formula, space group, functional, density of states within about 0.4 eV of the Fermi energy [states/eV per atom]
TaSi5CGe5, #156, PBEsol, 0.426